Calculated properties

A Ga atom (bonded to 4 O; 3.92 Å from the defect) at an O vacancy holding two H (charge 0; as two H on metals; the missing O was bonded to 3 In and 1 Zn; nearest metals In at 2.1 Å, In at 2.3 Å, Zn at 2.3 Å, In at 2.4 Å and Zn at 2.9 Å) in amorphous InGaZnO4 was studied in r²SCAN (remark: such values missed their lab check; a learned potential made the glass; includes a lasting rearrangement of the glass), where its ⁷¹Ga QCC (C_Q) equals -7.6 MHz and its asymmetry η_Q of the quadrupole coupling tensor equals 0.39.